{"formula": "amorphous InGaZnO4", "case": "In atom (neighbours O at 2.03, 2.13, 2.17 and 2.21 Å; H at 1.78 Å; nearest metal Zn at 3.01 Å; 1.78 Å from the defect) at an O vacancy holding one H (charge +1; as H on metal; the missing O was bonded to 3 In; nearest metals In at 2.0 Å, In at 2.1 Å, In at 2.3 Å, Zn at 3.1 Å and In at 3.1 Å)", "xc": "r2SCAN", "remark": "not checked against measurements; a learned potential made the glass; without the cell's charged background, about 0.2 eV higher per unit of positive charge; with the core hole its sign may differ", "ΔEB(In 1s, initial state) with respect to the pristine-film In average [eV]": 0.15, "initial-state contribution to the In 1s binding energy shift, referenced to the same atom with no defect present [eV]": 0.31}